First-principles data

compound  system  method  remark  result
porous organosilicate glass (SiCOH) with two methyl groups to three Si (modelled as Si27C18O45H54)  one CH4 molecule  r²SCAN+rVV10  not checked against measurements; the glass is a bond-switching model; in some cells a lower path may be missing, or the top is approximate, as no saddle converged, or one of the path's saddles is unconfirmed, so the barrier may be too low, or the gas only turns or shifts at the saddle, or what the saddle joins is unconfirmed  activation energy for permeation, from the gas phase to the top of the easiest path through the glass (median of 5 cells) -0.14 eV; permeation barrier including zero-point energy, from the gas phase to the top of the easiest path through the glass (median over 5 cells) -0.10 eV; energy barrier for diffusion along the easiest path through the glass (highest point minus lowest-energy site, median of 5 supercells) 0.11 eV; migration energy Em including zero-point energy (highest point of the easiest path across the glass, relative to the most stable site, 5-cell median) 0.12 eV
a-Si4O5N2  one H2 molecule, diffusion bottleneck of a single cell, in an Si7N3O4 ring, centered 2.16 Å from the closest atom of the guest-free glass, closest contact d(H–O) = 2.17 Å  rev-vdW-DF2 on r²SCAN+rVV10 geometries  not checked against measurements; a learned potential made the glass; the top is approximate, as no saddle converged  permeation activation energy EP (maximum along the most favorable pathway through the glass, measured from the free gas) 0.68 eV; diffusion barrier (highest point on the lowest-barrier path through the glass, relative to the lowest-energy site) 0.79 eV
amorphous SiO2 of ordinary density, built by bond switching  one He atom, at one cell's bottleneck, in a ring of 11 Si and 11 O atoms, centred 2.53 Å from the nearest atom of the undisturbed glass, closest contact He to O 2.57 Å  r²SCAN+rVV10  this method missed its lab check on average over such films; the glass is a bond-switching model  permeation activation energy EP (maximum along the most favorable pathway through the glass, measured from the free gas) 0.03 eV; diffusion barrier (highest point on the lowest-barrier path through the glass, relative to the lowest-energy site) 0.08 eV; zero-point energy correction to the permeation barrier 0.02 eV
hydrogenated amorphous SiC with 42 atomic percent hydrogen (simulated as Si40C44H60)  one Ar atom, at the diffusion-path bottleneck for a single cell, surrounding ring of 12 Si and 12 C, nearest atom of the undisturbed glass 1.4 Å from the centre, closest gas–glass pair Ar–H at 2.23 Å  rev-vdW-DF2 on r²SCAN+rVV10 geometries  not checked against measurements; the glass is a bond-switching model  permeation activation energy EP (maximum along the most favorable pathway through the glass, measured from the free gas) 2.43 eV; diffusion barrier (highest point on the lowest-barrier path through the glass, relative to the lowest-energy site) 2.00 eV
amorphous Si2N2O  one He atom  r²SCAN on r²SCAN+rVV10 geometries  not checked against measurements; a learned potential made the glass  activation energy for permeation, from the gas phase to the top of the easiest path through the glass (median of 5 cells) 0.98 eV; energy barrier for diffusion along the easiest path through the glass (highest point minus lowest-energy site, median of 5 supercells) 0.87 eV
hydrogenated amorphous carbon (a-C:H) with 36% H (modelled as C96H54)  one NO molecule, at one cell's bottleneck, in a ring of 17 C atoms, centred 1.46 Å from the nearest atom of the undisturbed glass, closest contact N to H 1.98 Å  rev-vdW-DF2 on r²SCAN+rVV10 geometries  not checked against measurements; the glass is a bond-switching model; the search can miss sites where the gas takes an electron or reacts; a lower path may be missing  permeation activation energy EP (maximum along the most favorable pathway through the glass, measured from the free gas) 1.39 eV; diffusion barrier (highest point on the lowest-barrier path through the glass, relative to the lowest-energy site) 1.68 eV
non-crystalline silicon oxycarbide containing 9 atom % C but no H (simulation cell Si42C10O64)  one HCl molecule, diffusion bottleneck of a single cell, in an Si10C1O9 ring, centered 2.32 Å from the closest atom of the guest-free glass, closest contact d(H–O) = 1.65 Å  r²SCAN on r²SCAN+rVV10 geometries  not checked against measurements; the glass is a bond-switching model; for the intact gas, which may also react with the glass; the top is approximate, as no saddle converged  permeation activation energy EP (maximum along the most favorable pathway through the glass, measured from the free gas) 0.91 eV; diffusion barrier (highest point on the lowest-barrier path through the glass, relative to the lowest-energy site) 1.16 eV
CH2-bridged OSG (SiCOH) with CH2 at 25% of the bridging sites (modeled as Si32C16O48H32)  one H2 molecule, at the bottleneck of one cell, ring of 9 Si, 1 C and 8 O atoms, centered 2.17 Å from the nearest atom of the unperturbed glass, shortest contact H–H 2.06 Å  PBE0-D3(BJ) on r²SCAN+rVV10 geometries  not checked against measurements; the glass is a bond-switching model  permeation activation energy EP (maximum along the most favorable pathway through the glass, measured from the free gas) 0.29 eV; diffusion barrier (highest point on the lowest-barrier path through the glass, relative to the lowest-energy site) 0.45 eV
a-Nb2O5  one H2 molecule, at the bottleneck of one simulation cell, within a ring of 5 Nb and 5 O, centered 2.12 Å from the nearest atom of the unperturbed glass, shortest contact H···O 2.22 Å  r²SCAN on r²SCAN+rVV10 geometries  not checked against measurements; a learned potential made the glass  permeation activation energy EP (maximum along the most favorable pathway through the glass, measured from the free gas) 0.62 eV; diffusion barrier (highest point on the lowest-barrier path through the glass, relative to the lowest-energy site) 0.68 eV
hydrogenated amorphous silicon nitride (SiN:H) with 20% H (modelled as Si44N62H26)  one triplet O2 molecule, at one cell's bottleneck, in a ring of 7 Si and 7 N atoms, centred 1.92 Å from the nearest atom of the undisturbed glass, closest contact O to H 2.18 Å  rev-vdW-DF2 on r²SCAN+rVV10 geometries  not checked against measurements; the glass is a bond-switching model; the search can miss sites where the gas takes an electron or reacts; for the intact gas, which may also react with the glass; the gas is partly an ion, which semilocal DFT favours  permeation activation energy EP (maximum along the most favorable pathway through the glass, measured from the free gas) 2.05 eV; diffusion barrier (highest point on the lowest-barrier path through the glass, relative to the lowest-energy site) 1.78 eV
fluorosilicate glass (SiOF) with 7% F (modelled as Si36F8O68)  one H2O molecule, at one cell's bottleneck, in a ring of 11 Si and 11 O atoms, centred 1.96 Å from the nearest atom of the undisturbed glass, closest contact H to O 2.30 Å  rev-vdW-DF2 on r²SCAN+rVV10 geometries  not checked against measurements; the glass is a bond-switching model  permeation activation energy EP (maximum along the most favorable pathway through the glass, measured from the free gas) 0.04 eV; diffusion barrier (highest point on the lowest-barrier path through the glass, relative to the lowest-energy site) 0.46 eV
hydrogenated amorphous silicon carbon nitride (SiCN:H) with 39 at.% H (model composition Si36N22C28H54)  one Kr atom, one amorphous cell, at the diffusion path's bottleneck, nearest atom 1.34 Å from its center in the gas-free matrix, minimum penetrant–matrix distance Kr–H 2.40 Å  rev-vdW-DF2 on r²SCAN+rVV10 geometries  not checked against measurements; the glass is a bond-switching model  permeation activation energy EP (maximum along the most favorable pathway through the glass, measured from the free gas) 2.26 eV; diffusion barrier (highest point on the lowest-barrier path through the glass, relative to the lowest-energy site) 2.60 eV
a-SiOCN containing 11 at.% H (Si40O40N18C10H14 cell)  one HCl molecule, at one cell's bottleneck, in a ring of 9 Si, 2 C, 4 N and 3 O atoms, centred 1.8 Å from the nearest atom of the undisturbed glass, closest contact H to H 1.91 Å  rev-vdW-DF2 on r²SCAN+rVV10 geometries  not checked against measurements; the glass is a bond-switching model; for the intact gas, which may also react with the glass  permeation activation energy EP (maximum along the most favorable pathway through the glass, measured from the free gas) 1.15 eV; diffusion barrier (highest point on the lowest-barrier path through the glass, relative to the lowest-energy site) 1.71 eV
organosilica glass (SiCOH) with Si:CH3 = 3:1 (model composition Si30C10O55H30)  one N2 molecule, one amorphous cell, at the diffusion path's bottleneck, nearest atom 0.53 Å from its center in the gas-free matrix, minimum penetrant–matrix distance N–H 2.46 Å  r²SCAN on r²SCAN+rVV10 geometries  not checked against measurements; the glass is a bond-switching model  permeation activation energy EP (maximum along the most favorable pathway through the glass, measured from the free gas) 0.78 eV; diffusion barrier (highest point on the lowest-barrier path through the glass, relative to the lowest-energy site) 0.87 eV
phosphosilicate glass (PSG) with P:Si = 1:8 (Si32P4O74 model)  one triplet O2 molecule, at the diffusion bottleneck of one model cell, within a ring of 9 silicon, 1 phosphorus and 10 oxygen atoms, centred 1.44 Å from the nearest atom of the undistorted glass, with a closest contact of 2.55 Å between O and O  PBE0-D3(BJ) on r²SCAN+rVV10 geometries  not checked against measurements; the glass is a bond-switching model; the search can miss sites where the gas takes an electron or reacts  permeation activation energy EP (maximum along the most favorable pathway through the glass, measured from the free gas) 0.94 eV; diffusion barrier (highest point on the lowest-barrier path through the glass, relative to the lowest-energy site) 1.21 eV
Si36O75H6 model of amorphous SiO2 with a 1:6 OH-to-Si ratio  one H2O molecule, at the bottleneck of one simulation cell, within a ring of 12 Si and 12 O, centered 2.13 Å from the nearest atom of the unperturbed glass, shortest contact H···O 1.93 Å  rev-vdW-DF2 on r²SCAN+rVV10 geometries  not checked against measurements; the glass is a bond-switching model; a lower path may be missing  permeation activation energy EP (maximum along the most favorable pathway through the glass, measured from the free gas) 0.28 eV; diffusion barrier (highest point on the lowest-barrier path through the glass, relative to the lowest-energy site) 0.94 eV